DFT results

r2SCAN gives URh2Cd2 (I4/mmm) a volume of 18.7 Å^3/atom.
r2SCAN predicts that Pd4SbP (#36) has a heat of formation of -0.47 eV/atom.
r²SCAN+rVV10 gives GaSnO3Cl (#148) a highest hole effective mass in any crystal direction of 28.86 m_e, a VB1–VB2 splitting at the VBM of 0.16 eV, a minimum energy separation to the next conduction band for states near the CBM of 2.55 eV and a minimum VB1–VB2 splitting over states near the VBM of 0.00 eV.
r²SCAN+rVV10 gives the rubidium thallium arsenide Rb3TlAs2 (#72) a crystallographic density D_x of 4.59 g/cc and a cohesive energy (E_coh) of 2.28 eV/atom.
Our DFT code (PBEsol) gives HfO2: monoclinic HfO2 with 1 F, 1 La and 1 O added, and 1 Hf removed, in charge state −2, structure 14f422 an energy relative to the starting structure of 0.59 eV.
r2SCAN gives Cs8Sb2O9 (#2) a net spin moment of 0.00 μB/atom.
VASP (PBE, half hole) gives a surface of H3CO–Si(O)(O)–Si–CH3 dimers at a strain of +0.5% a ΔBE(O 1s) of 0.65 eV, a Si 2p chemical shift for the left atom of 2.78 eV and a Si 2p core-level shift of the right atom of 0.57 eV.
r2SCAN gives the La-Zr-Ta-W compound LaZrTa5W3 (#129) a crystallographic density D_x of 14.35 g/cc, a ΔE vs. competing phases of 63 meV per atom, a cohesive energy (E_coh) of 7.34 eV/atom and a DOS at the Fermi level of 0.99 per eV per atom.
r2SCAN predicts that the sodium lithium barium hydride NaLiBa2H6 (#225) has an E_b (hydrogenic acceptor) of 29.82 meV, an effective Bohr radius of a hydrogenic acceptor of 13.1 angstrom, an E_b (hydrogenic donor) of 22.01 meV, a hydrogenic donor radius of 17.8 angstrom and a static relative permittivity ε_r screening a point charge of 18.3.
r²SCAN+rVV10 gives the calcium lead bismuth oxide Ca3Pb2Bi2O12 (#148) a crystallographic density D_x of 7.06 g/cc and a cohesive energy (E_coh) of 4.53 eV/atom.
r²SCAN+rVV10 gives the cesium lutetium telluride CsLuTe2 (#164) a net spin moment of 0.00 μB/atom.
r2SCAN predicts that a (0001)-oriented surface of Sc-Zr-W compound ScZr2W6 (#164) (another cut) has a workfunction of 2.94 eV.
r2SCAN gives BiAsO4 (#14) a high-frequency dielectric constant ε_∞ (r2SCAN) of 4.55.
PBE phonon scattering with HSE06-matched bands in an energy-diffusion equation predicts that 1.38 µm of (GeSi)(Si), doped to 2e15 cm⁻³ has a v_drift of electrons at breakdown of 0.836 10⁷ cm/s.
HSE (25% exact exchange, 33% in cubic BN) defect energies in mass action predicts that BAs, doped with 10^18.6 cm⁻³ Be, grown at 900 °C with anion share 0.4 has a log10 of the hole concentration in cm⁻³ of 18.51 and a supersaturation in energy terms of -0.208 eV.
GW (G₀W₀@r²SCAN) gives NaSb2F7 (#5) a calculated E_g of 7.52 eV.
r2SCAN predicts that the Hf-V-Ga compound HfV2Ga4 (#139) has an elastic shear modulus of 97 GPa and an E of 238 GPa.
Our DFT code (PBE) gives Ti on nitride planes Al·Al·Al·Al·Al·Al·Al·Al·Al on GaN at −2.4% strain, In in channel plane 3 (remark: planes in order from the GaN) a sheet carrier density of 27.5 10¹²/cm², a mean value of the barrier height of 1.72 eV, a min. buckling of a nitride atomic layer of 0.61 angstrom, a 2D electron gas depth of 5.92 angstrom and an intersubband spacing of 1.19 eV.
r2SCAN predicts that the barium palladium hydride Ba5Pd2H3 (#12) has a net spin moment of 0.00 μB/atom.
Quantum ESPRESSO (PBE, equivalent core) predicts that the −1% strained H–Si(O)(O)–CH2–Si–Cl dimer structure has a Si 2p core-level shift of the right atom of 1.16 eV.
r²SCAN+rVV10 predicts that TlGeSbO6 (#149) has a heat of formation of -1.51 eV/atom.
optB86b-vdW predicts that Y3Te2Se2 (R-3m) has a calculated E_g of 0.00 eV.
r²SCAN+rVV10 gives ThPt2Ge2 (P4/nmm) a heat of formation of -0.99 eV/atom.
HSE06 predicts that LaB3O6 (#29) has a calculated E_g of 7.36 eV.
Our DFT code (r²SCAN) predicts that Ga in Si(001) at −1% strain under As at Δμ = 0 eV has a clearing chemical potential of -0.987 eV, a mean surface stress τ of 1.87 N/m, a distance in μ from phase coexistence of 0.99 eV and an energy change on segregation of -0.411 eV.
r²SCAN+rVV10 predicts that a (10-1)-oriented surface of barium indium nitride Ba2InN (#11) (another cut) has a surface energy of 0.57 J/m^2.
r2SCAN predicts that the scandium oxide Sc2O3 (#164) has a heat of formation of -3.73 eV/atom. Measurements on Sc2O3 (cubic, Ia-3) find a formation enthalpy of -1909 kJ/mol, or -3.957 eV/atom.
PBEsol, at the excited state's structure gives Y2Si3O3N4 melilite an energy depth of the 5d state of trivalent cerium below the conduction-band edge of 0.44 eV.
r2SCAN predicts that the ruthenium rhodium arsenide RuRhAs2 (#31) has a volume of 15.4 Å^3/atom.
Our DFT code (r²SCAN) gives ZnSe:Li ([Li] = 10^15.9 cm⁻³, growth temperature 500 °C, anion share 1) (remark: an upper limit) a log10(compensating charge concentration [cm^-3]) of 12.
Our DFT code (r²SCAN) gives Si in Ge(001) (strain +3.5%, Δμ_I = −0.03 eV) a surface free energy γ_s of 0.301 J/m^2, a clearing chemical potential of -0.853 eV, a mean surface stress τ of -0.410 N/m, a distance in μ from phase coexistence of 0.73 eV and an energy change on segregation of -0.117 eV.
r2SCAN predicts that Cu2Al2HTe4 (#1) (remark: the magnetic order is undecided) has a maximum local magnetic moment of 0.15 μB, a magnetic polarization J of 0.00 T, a modulus of the electron spin polarization P(E_F) of 0.0 % and an energy by which FM order is favored over the best competing order of -2.4 meV per magnetic atom.